DFT results

- NbCo2 (Fd-3m), Cr substituting for Nb, 1 in 8: AM05 density of states within about 0.4 eV of the Fermi energy 1.484 states/eV per atom, spin polarization ratio near the Fermi energy -4.77 %, maximum local spin moment 2.269 μ_B
- tetragonal Fe4TaHf3 (P4/mmm), neutral Hf_Fe defect (14-fold site), 32-atom simulation cell: DFT-PBEsol density of states within about 0.4 eV of the Fermi energy 0.748 states/eV per atom, spin polarization ratio near the Fermi energy 14.18 %, maximum local spin moment 0.554 μ_B